{"formula": "a-In–Ga–Zn–O with cation ratio In:Ga:Zn = 2:1:3", "case": "O atom (bonded to 3 In and 1 Zn; 3.76 Å from the defect) at interstitial H (charge -1; as a hydroxyl; nearest metals Zn at 2.5 Å, Zn at 2.5 Å, Zn at 2.6 Å, In at 2.7 Å and In at 2.7 Å)", "xc": "HSE06 on r2SCAN geometries", "remark": "such values missed their lab check; a learned potential made the glass; metals trap two of the electrons, and in HSE06 such forms are almost never as stable as charge +1; includes a lasting rearrangement of the glass; the sign means little, as η is near 1", "¹⁷O NMR quadrupolar coupling parameter C_Q [MHz]": -2.77}
{"formula": "a-InGaZnO4 cooled at a rate of 3 × 10¹² K/s", "case": "O atom (bonded to 2 In and 1 Zn; to 2 In, 1 Ga and 1 Zn without the defect; 3.27 Å from the defect) at interstitial H (charge -1; as a hydroxyl; nearest metals Ga at 2.4 Å, Zn at 2.5 Å, Ga at 2.5 Å, Zn at 2.7 Å and Zn at 2.8 Å)", "xc": "LAK on r2SCAN geometries", "remark": "such values missed their lab check; a learned potential made the glass; it may ionize in a larger cell; metals trap two of the electrons, and in HSE06 such forms are almost never as stable as charge +1; includes a lasting rearrangement of the glass", "¹⁷O NMR quadrupolar coupling parameter C_Q [MHz]": 1.74}
{"formula": "reaction [Ni(C2H3O2)(H2O)5]⁺ + C2H3O2⁻ ⇌ [Ni(C2H3O2)2(H2O)3] + 2 H2O in aqueous solution", "case": "ligand, in any protonation state: acetate", "xc": "ωB97M-V/C-PCM//B3LYP-D4 with no outer waters", "remark": "the same calculation in ωB97M-V/SMD missed its lab check", "lg K for complex formation at 25 °C": 8.9}
{"formula": "the gas-phase reaction Si(NEtMe)4 + HF → SiF(NEtMe)3 + HNEtMe", "xc": "PBE0-D3(BJ)", "magnitude of the imaginary frequency at the transition state [cm-1]": 214, "r‡(F···H), breaking [Å]": 1.431, "r‡(Si···N), breaking [Å]": 1.908, "d(N-H) of the forming bond in the transition state [Å]": 1.072, "d(Si-F) of the forming bond in the transition state [Å]": 2.277}
{"formula": "wurtzite AlN alloyed with Mg and Ge at 4.17% and 4.17% of the cation sites, respectively", "case": "stress-free, one quasi-random Al44Mg2Ge2N48 cell", "xc": "LDA", "low-frequency dielectric constant for E ⊥ c, clamped cell": 8.15, "static dielectric tensor component ε33 at fixed strain": 9.61}
{"formula": "an isolated pair of neutral K and Br atoms", "case": "lowest electronic state found", "xc": "scalar-relativistic r2SCAN", "E(HOMO) at a distance of 1.8 Å [eV]": -3.65, "E(HOMO) at a distance of 2 Å [eV]": -4.52, "E(HOMO) at a distance of 2.2 Å [eV]": -5.04, "E(HOMO) at a distance of 2.4 Å [eV]": -5.25}
{"formula": "monoclinic ZrO2", "sg": "P21/c", "case": "v_{O}, in its lowest form at each charge", "xc": "DD-r2SCAN", "remark": "its two charges lie on unlike sites or axes; not checked against measurements", "ε(+/0) − Ev [eV]": 4.52, "pressure coefficient of the (+1/0) charge transition level with respect to the valence band edge [meV/GPa]": 4, "pressure coefficient of the energy separation from the (+1/0) level up to the CBM [meV/GPa]": -2}
{"formula": "rupture of the Si–F bond in Si(OH)F2-F by hydrolysis in aqueous medium with HF as promoter", "case": "3 further explicit waters, etchant at 1 mol/L, an alternative to the lowest path found, associative path", "xc": "r2SCAN-D4/SMD//B3LYP-D4", "remark": "this method missed its lab check", "Gibbs free energy barrier at 25 °C (largest rise from the reactants or any preceding minimum) [kJ mol⁻¹]": 58.6}
{"formula": "aqueous cleavage of the Si-O bond of SiF2-O in the ring SiF2O(SiH2O)4 (a cluster model of SiO2) by H3PO4", "case": "3 further explicit waters, etchant at 1 mol/L, associative path", "xc": "ωB97M-V/SMD//B3LYP-D4", "remark": "this method missed its lab check; the change with temperature is unreliable", "Gibbs free energy barrier at 80 °C (largest rise from the reactants or any preceding minimum) [kJ mol⁻¹]": 61.8, "log₁₀(k_TST/s⁻¹) per bond (80 °C, [etchant] = 1 M)": 3.7, "Gibbs free energy barrier at 160 °C (largest rise from the reactants or any preceding minimum) [kJ mol⁻¹]": 79.5, "log₁₀(k_TST/s⁻¹) per bond (160 °C, [etchant] = 1 M)": 3.4}
{"formula": "fivefold site on the (01-12) surface of GaF3", "case": "reaction Ga(OCH3)* + 2 F* → Ga vacancy + GaF2(OCH3)(g) at a top Ga atom (originally bonded to 5 F), 2.01 nm² cell", "xc": "r2SCAN+rVV10", "remark": "not checked against measurements", "ΔE_des of the etch product [eV]": 5.19}
{"formula": "free-standing (100) slab of polar orthorhombic (Pca21) Hf0.5Zr0.5O2 with 6 cation layers", "case": "polar axis c, Hf and Zr in alternate planes, with 1 × (3 O replaced by 2 N) on each face per 26 Å² cell", "xc": "LDA on r2SCAN+rVV10 geometries", "remark": "not checked against measurements", "E_surf (mean of both faces, relative to the crystal and free NH3 and H2O at 0 K) [J m⁻²]": 5.24, "E_rel w.r.t. bulk monoclinic P21/c, NH3(g) and H2O(g) at 0 K [meV per cation]": 1434.1, "E(parent bulk) − E(monoclinic P21/c bulk) [meV per cation]": 43.3, "reaction energy per 3 O replaced by 2 N in the bare film, consuming NH3 and releasing H2O (negative if favorable) [eV]": 5.445, "vacuum level step across the film (positive-polarization side minus negative-polarization side) [eV]": -0.24}
{"formula": "β-Si3N4", "case": "Mn_{Si}, charge 0, spin 3/2, about Cs symmetry, nucleus: N with 2 Si at 1.72 Å and 1 Mn at 1.83 Å, 1.83 Å from the atom with the most spin", "xc": "r2SCAN on HSE06 geometries", "e²Qq/h (¹⁴N) [MHz]": -2.55, "spin-up minus spin-down electron count in the atom's Voronoi cell [electrons]": 0.040}
{"formula": "gas-phase dissociation Ru(allyl)I(CO)2 → Ru(allyl)(CO)2 + I", "xc": "B2GP-PLYP-D3(BJ)//ωB97X-D3(BJ)", "remark": "not checked against measurements", "bond dissociation energy at 0 K [eV]": 2.29}
{"formula": "diamond cubic Si", "case": "Ru_{i}, charge +1, spin 1/2, about D2d symmetry, nucleus: Ru with 10 Si at 2.44 to 2.77 Å, part of the defect and with the most spin", "xc": "PBEsol on HSE06 geometries", "spin-up minus spin-down electron count in the atom's Voronoi cell [electrons]": 0.370}
{"formula": "amorphous SiO2 with a surface OH density of 4.1 nm⁻²", "case": "band of the Hf-N stretch of N bonded to two C and Hf (mixed with the skeletal bend at N bonded to two C and Hf; the lower in wavenumber of 2 such; one mode per cell) at the reacting site before the step O-H* + O-Hf(C5H5)(NMe2)2* → (O)2Hf(C5H5)(NMe2)* + HNMe2 (earlier: HfCp(NMe2)3 binds at O-H and loses NMe2 as HNMe2), 1.5 nm² cell", "xc": "PBEsol", "remark": "one small patch, and a learned potential made the glass", "average length of the stretching bonds [Å]": 2.096}
{"formula": "amorphous HfO2 on amorphous InGaZn4O7", "case": "Zn atom (bonded to 5 O at 1.97 to 2.30 Å; 6.1 Å into the amorphous InGaZn4O7 from the interface) in a stack", "xc": "r2SCAN ΔSCF on HSE06 geometries", "remark": "atoms' shifts narrowly missed their lab check; one small model of the interface", "Zn 2p binding energy shift relative to the average inside the amorphous InGaZn4O7 [eV]": -0.45}
{"formula": "exchange reaction GeH4(g) + AlCl3(g) → GeH3Cl(g) + AlHCl2(g)", "xc": "ωB97X-D3(BJ)", "S(products) − S(reactants) at 298 K and 1 bar [J/(mol K)]": 21.9, "reaction zero-point energy change ΔE_ZPE [kJ mol⁻¹]": 0.1}
{"formula": "amorphous In-Ga-Zn oxide (In:Ga:Zn = 5:1:3)", "case": "O atom (bonded to 2 In and 1 Ga; 3.14 Å from the defect) at interstitial H (charge -1; as H on metal; nearest metals In at 1.8 Å, Zn at 1.9 Å, In at 2.3 Å, Ga at 2.5 Å and Zn at 3.4 Å)", "xc": "LAK on r2SCAN geometries", "remark": "such values missed their lab check; a learned potential made the glass; usually not the lowest form at this charge", "¹⁷O NMR quadrupolar coupling parameter C_Q [MHz]": 5.16}
{"formula": "gaseous SeMe(CF3)", "case": "name: methyl(trifluoromethyl)selenium", "xc": "binary-encounter-Bethe (BEB) theory on Hartree-Fock orbitals with an ωB97M-V threshold", "remark": "not checked against measurements", "total ionisation cross section σ_ion for 70 eV electrons [Å²]": 10.2, "total ionisation cross section σ_ion for 100 eV electrons [Å²]": 10.4, "total ionisation cross section σ_ion for 200 eV electrons [Å²]": 8.78, "total ionisation cross section σ_ion for 500 eV electrons [Å²]": 5.47, "total ionisation cross section σ_ion for 1000 eV electrons [Å²]": 3.40}
{"formula": "HCl on Si-terminated CoSi2(111)", "xc": "r2SCAN+rVV10//rev-vdW-DF2", "remark": "the same calculation in rev-vdW-DF2 missed its lab check on binding energies", "adsorption Gibbs free energy ΔG_ads(T, p) at T = 200 °C and p = 10 Pa, harmonic approximation [eV]": 0.74, "adsorption Gibbs free energy ΔG_ads(T, p) at T = 300 °C and p = 10 Pa, harmonic approximation [eV]": 0.93, "adsorption Gibbs free energy ΔG_ads(T, p) at T = 400 °C and p = 10 Pa, harmonic approximation [eV]": 1.12}
{"formula": "heavily doped InGaZnO4 (R3m) in which 1.4×10²¹ antimony atoms per cm³ replace 11.1% of the gallium atoms", "case": "crystal with Ga and Zn in separate layers, periodic array of neutral dopants, at the undoped r2SCAN lattice, no spin-orbit coupling", "xc": "TASK on r2SCAN geometries", "remark": "not checked against measurements", "calculated center of gravity of the in-gap impurity band relative to the valence-band maximum [eV]": 1.89, "calculated bottom of the impurity band in the band gap, measured from the valence band maximum [eV]": 1.51, "calculated E_top − E_VBM for the impurity band in the gap [eV]": 1.99, "filling factor of the impurity band within the energy gap [%]": 100, "percentage antimony character of the dopant-induced band in the gap [%]": 32, "combined contribution of the sites adjacent to the Sb dopant to the in-gap defect band [%]": 49}
{"formula": "H-passivated 4H-SiC(0001) with one H atom per top-layer Si", "case": "reaction Si-H* + HfCl4 → Si-Cl* + HfHCl3, 0.98 nm² cell", "xc": "optB88-vdW//r2SCAN+rVV10", "remark": "r2SCAN+rVV10 missed its lab check on barriers; on the hexagonally stacked one of this polytype's two terraces", "activation barrier from the adsorbed state [eV]": 1.62, "energy of the transition state with respect to the separated reactants [eV]": 1.18}
{"formula": "a 5-atom Nb cluster on W(110)", "case": "lowest form found, unreacted with the surface", "xc": "RPBE", "remark": "the same calculation in r2SCAN+rVV10 missed its lab check", "average adatom–adatom binding energy per atom of the cluster, isolated-adatom reference (positive = attractive) [eV]": 0.38, "ΔE for detaching one adatom to infinite separation on the surface [eV]": 0.34, "energy per metal atom referenced to the bulk phase of the metal [eV]": 0.02, "cluster binding energy per atom with respect to atoms in vacuum (> 0 if bound) [eV]": 6.37, "energy cost of dividing into two surface-bound clusters with 3 and 2 atoms [eV]": 0.59}
{"formula": "dissociative (e,2e) ionization of gas-phase Ru(C2H4)(CO)2 to CO⁺ and neutral Ru(C2H4)(CO)", "xc": "PBE0-D3(BJ)//ωB97X-D3(BJ)", "remark": "not checked against measurements; a ground state's spin is unsure", "thermodynamic energy threshold E_thr at 0 K [eV]": 16.00}
{"formula": "Si(C2HO4)(OH)3(H2O) + C2H2O4 = Si(C2O4)2(H2O)2 + 2 H2O (aqueous)", "case": "ligand, in any protonation state: oxalate", "xc": "ωB97M-V/SMD//B3LYP-D4 with no outer waters", "remark": "not checked against measurements, and ωB97M-V/SMD's mean absolute error on binding constants is 8.1 log units", "log10 equilibrium constant (25 °C)": 0.9, "ΔG° of reaction at 25 °C [kJ mol⁻¹]": -5.3}
{"formula": "gaseous tin tetrafluoride (SnF4)", "case": "Sn atom (bonded to 4 F), isolated molecule", "xc": "r2SCAN ΔSCF on r2SCAN+rVV10 geometries", "core-level Sn 3d5/2 binding-energy shift (relative to Sn bonded to 4 C in gaseous SnMe4) [eV]": 4.84, "initial-state part of the Sn 3d5/2 shift (relative to Sn bonded to 4 C in gaseous SnMe4) [eV]": 3.40, "final-state (screening) part of the Sn 3d5/2 shift (relative to Sn bonded to 4 C in gaseous SnMe4) [eV]": 1.44}
{"formula": "ligand exchange in water ([Co(H2O2)(O2)(H2O)4]⁺ + HO2⁻ ⇄ [Co(HO2)(H2O2)(O2)(H2O)3] + H2O)", "case": "ligand, in any protonation state: peroxide", "xc": "ωB97M-V/SMD//B3LYP-D4 with no outer waters", "remark": "this method missed its lab check; the method's mean absolute error on like measurements is 8.1 log units; a ligand is largely a radical, so the oxidation state is only formal", "lg K for complex formation at 25 °C": 10.5, "ΔG° of reaction at 25 °C [kJ mol⁻¹]": -59.8}
{"formula": "one Mo atom on free-standing monolayer 1H-WS2 with O in place of one S of the upper face", "case": "at the transition state for passing through", "xc": "r2SCAN+rVV10", "shortest Mo-W distance [Å]": 2.42, "energy required to deform the sheet [eV]": 8.18}
{"formula": "gas-phase dissociative electron attachment e⁻ + InH3(NCMe) → InH2(NCMe) + H⁻", "case": "NCMe: acetonitrile", "xc": "PBE0-D3(BJ)//ωB97X-D3(BJ)", "remark": "not checked against measurements", "thermodynamic energy threshold E_thr at 0 K [eV]": 2.42}
{"formula": "TaCl5/RuAl(110), clean surface", "case": "coverage 1.00 per nm², reacted: split into TaCl4 (on Al and Ru) and Cl (on Al and Ru), 1 Ta-Cl bond opened", "xc": "r2SCAN+rVV10", "remark": "this method missed its lab check; other products may be lower", "reactive adsorption energy from the gas (negative if exothermic) [eV]": -4.18}
{"formula": "amorphous In-Ga-Zn oxide (In:Ga:Zn = 2:1:1)", "case": "O atom (bonded to 2 In and 1 Ga at 1.83 to 2.17 Å), defect-free, quenched sample 7", "xc": "r2SCAN with semicore states", "remark": "such values missed their lab check; a learned potential made the glass", "¹⁷O NMR quadrupolar coupling parameter C_Q [MHz]": 5.95}
{"formula": "initially bare bixbyite In2O3(111), after adsorbing 0.6 HBr per nm²", "case": "1.78 nm² cell", "xc": "r2SCAN+rVV10", "number of back bonds broken in the simulation cell": 0.0}